Computed values

| compound | symmetry | method | result |
|---|---|---|---|
| yttrium iridium boride (YIrB) | P213 | GGA-PBE | ρ 9.84 g/cm3; decomposition energy (negative if stable) 49 meV per atom; E_coh 6.61 eV atom⁻¹; density of states at the Fermi level 0.93 per eV per atom |
| intermetallic Ni2Be3Al | P6/mmm | r2SCAN meta-GGA | modulus of rigidity (G) 101 GPa; Young's modulus E 250 GPa |
| PdBrCl | P-1 | rev-vdW-DF2 | ρ 4.84 g/cm3 |
| rubidium barium chromium fluoride (RbBaCrF5) | I4/mmm | r²SCAN+U+rVV10 | largest local moment 2.84 μB; Js 0.00 T; FM stabilisation energy against the most favourable competing order -147.5 meV per magnetic atom |